1. bare Ru(0001), surface Ru atom (bonded to 9 Ru, and to 2 C and Ru of the adsorbate; level with the adsorbate-free surface's top heavy atom) beside reacted tricarbonyl(1,3-cyclohexadiene)ruthenium (split into C8H8O2Ru (on Ru) and CO (on Ru)), coverage 0.99 per nm²: PBEsol ΔSCF on r²SCAN+rVV10 geometries (remark: its lab check passed, but had no case like this; other products may be lower) Ru 3d5/2 core-level binding energy relative to E$_F$ (calibrated against one experimental peak) 279.83 eV, Ru 3d5/2 BE shift from the substrate signal -0.16 eV